gas-phase reaction SnMe3(Me-amd) → SnMe3 + Me-amd, Me-amd: N,N'-dimethylacetamidinato; PBE0-D3(BJ) (remark: not checked against measurements); bond dissociation enthalpy at 298 K: 291.0 kJ/mol; reaction entropy at 298 K and 1 bar: 187 J/(mol K)
GaN(0001), with OH on three in four of the top Ga atoms and H2O on the rest, reaction O-H* + HfCl4 → O-HfCl3* + HCl (first ligand exchange), 1.05 nm² cell; rev-vdW-DF2//r2SCAN+rVV10 (remark: not checked against measurements; other bonds change too; the polar slab has an unscreened field); adsorption energy before reaction (negative if bound): -1.80 eV; reaction energy (from the separated reactants to the separated products): -1.15 eV; reaction energy (from the separated reactants to the adsorbed products, before desorption): -1.42 eV; desorption energy of the gaseous product: 0.27 eV